Crystal & Symmetry & Functional & Remark & Result \\
\hline
ZrTiV2N4 & P2/m & r²SCAN & doubtful & shortest distance from Zr to its first shell of neighbours 2.197 Å; longest distance from Zr to its first shell of neighbours 2.199 Å \\
PbTiN2 & R-3m & LDA & - & calculated band gap 0.00 eV \\